DFT results

formula; space group; system; theory; remark; result; measured
BaSrHf2O6; Fm-3m; -; PET-OMat-S (machine-learned potential); -; lowest optical phonon at the zone centre (negative if imaginary) -110.3 cm⁻¹; -
CuAu-ordered Ga2SbAs; P-4m2; +0.5% biaxial strain in the (001) plane; PET-OMat-S (machine-learned potential); -; lowest optical phonon at the zone centre (negative if imaginary) 64.06 cm⁻¹; -
Co3Au5; P4mm; -; PET-OMat-S (machine-learned potential); -; lowest optical phonon at the zone centre (negative if imaginary) 27.88 cm⁻¹; -
LiZrPt2; Fm-3m; at 4 GPa; PET-OMAD-S (machine-learned potential); -; lowest optical phonon at the zone centre (negative if imaginary) 101.1 cm⁻¹; -
ordered Mg0.5Zn0.5O; C2/m; -; DFT-PBE; -; "lowest optical phonon at the zone centre (negative if imaginary) 129.2 cm⁻¹; mean electronic relative permittivity 4.193"; -
ordered Sn0.5Ge0.25Si0.25; P-4m2; -0.5% biaxial strain in the (001) plane; DFT-PBEsol; -; lowest optical phonon at the zone centre (negative if imaginary) 58.35 cm⁻¹; -
HfO2; P42/nmc; at 2 GPa; DFT-PBE; -; "lowest optical phonon at the zone centre (negative if imaginary) 61.97 cm⁻¹; mean electronic relative permittivity 5.035; long-wavelength refractive index (mean over directions) 2.244; birefringence (extraordinary less ordinary index) -0.112"; HfO2 (phase not stated) at ambient pressure: electronic permittivity 4 (from refractive index squared), refractive index 1.95 (infrared)
InGaAl2P4; P3m1; +3% biaxial strain in the (0001) plane; DFT-r2SCAN; -; lowest optical phonon at the zone centre (negative if imaginary) 56.95 cm⁻¹; -
ordered Ta0.5Nb0.5C; P-6; -; PET-MAD-S 1.6 (machine-learned potential); -; lowest optical phonon at the zone centre (negative if imaginary) 131.1 cm⁻¹; -
Ir2Cu; I4/mcm; -; SevenNet-0 (machine-learned potential); -; lowest optical phonon at the zone centre (negative if imaginary) -55.77 cm⁻¹; -
Mg4GeSiO8; F-43m; -; DFT-PBEsol; -; "lowest optical phonon at the zone centre (negative if imaginary) 196.5 cm⁻¹; mean electronic relative permittivity 3.270; long-wavelength refractive index (mean over directions) 1.808; birefringence (extraordinary less ordinary index) 0.000"; -
C15 TaV2; -; +3.6% biaxial strain in the (001) plane; DFT-PBE; -; lowest optical phonon at the zone centre (negative if imaginary) 137.2 cm⁻¹; -
ordered InP0.5As0.5; Pm; -; PET-OMat-S (machine-learned potential); -; lowest optical phonon at the zone centre (negative if imaginary) 41.20 cm⁻¹; -
Pb2ZrTiO6; Pmm2; -; r2SCAN+rVV10; -; lowest optical phonon at the zone centre (negative if imaginary) 11.78 cm⁻¹; -
SnSSe; -; atomically thin sheet, +1.2% biaxial strain in its plane; MACE-MPA-0 (machine-learned potential); -; lowest optical phonon at the zone centre (negative if imaginary) 134.8 cm⁻¹; -
wurtzite BN; -; -1.6% biaxial strain in the (11-20) plane; DFT-PBEsol; -; "lowest optical phonon at the zone centre (negative if imaginary) 468.3 cm⁻¹; mean electronic relative permittivity 4.615; long-wavelength refractive index (mean over directions) 2.148"; "unstrained BN (cubic, F-43m): refractive index 2.12; unstrained BN (phase not stated): electronic permittivity 4.5"
Ta2VN3; P-6m2; -; PET-MAD-S 1.6 (machine-learned potential); -; lowest optical phonon at the zone centre (negative if imaginary) 123.2 cm⁻¹; -
ordered Ge0.375Si0.625; P3m1; -0.5% biaxial strain in the (0001) plane; DFT-PBEsol; -; lowest optical phonon at the zone centre (negative if imaginary) 60.98 cm⁻¹; -
ordered Sn0.375Si0.625; P-43m; +2.4% uniaxial strain along [111], other dimensions held; DFT-PBEsol; -; lowest optical phonon at the zone centre (negative if imaginary) 64.67 cm⁻¹; -
SiO2; Imma; -; DFT-PBE; -; lowest optical phonon at the zone centre (negative if imaginary) -65.75 cm⁻¹; -
ordered Hf0.5Zr0.5N; R3m; -; DFT-PBEsol; -; lowest optical phonon at the zone centre (negative if imaginary) 113.2 cm⁻¹; -
Ruddlesden-Popper Sr2TiO4; I4/mmm; -; PET-OMAD-S (machine-learned potential); -; lowest optical phonon at the zone centre (negative if imaginary) 115.0 cm⁻¹; -
Ti3PtGe4; Pm; -; PET-OMAD-S (machine-learned potential); -; lowest optical phonon at the zone centre (negative if imaginary) 73.99 cm⁻¹; -
SrPbHf2O6; P4/mmm; -; MACE-MPA-0 (machine-learned potential); -; lowest optical phonon at the zone centre (negative if imaginary) -89.45 cm⁻¹; -
Ge3Si2C; I-4m2; -; DFT-r2SCAN; -; lowest optical phonon at the zone centre (negative if imaginary) 100.5 cm⁻¹; -
Bi2FeAlO6; R3; -; MACE-MPA-0+D3(BJ) (machine-learned potential); -; lowest optical phonon at the zone centre (negative if imaginary) 83.52 cm⁻¹; -
Al2NP; R3m; -2% biaxial strain in the (0001) plane; PBE+D3(BJ); -; lowest optical phonon at the zone centre (negative if imaginary) 147.8 cm⁻¹; -
YHF2; P4/mmm; -; DFT-PBEsol; -; "lowest optical phonon at the zone centre (negative if imaginary) 78.10 cm⁻¹; mean electronic relative permittivity 2.377; long-wavelength refractive index (mean over directions) 1.542; birefringence (extraordinary less ordinary index) 0.188"; -
1T-SnSe2; -; -; optB88-vdW; -; lowest optical phonon at the zone centre (negative if imaginary) 116.9 cm⁻¹; -
Mg3ZnS4; Pm-3m; -2.25% biaxial strain in the (001) plane; DFT-r2SCAN; doubtful; lowest optical phonon at the zone centre (negative if imaginary) -92.37 cm⁻¹; -
KCdSb; P4/nmm; +3% biaxial strain in the (001) plane; DFT-r2SCAN; -; lowest optical phonon at the zone centre (negative if imaginary) 39.19 cm⁻¹; -
MoO3; Pm-3m; on the lattice of ReO3; DFT-r2SCAN; -; lowest optical phonon at the zone centre (negative if imaginary) -445.2 cm⁻¹; -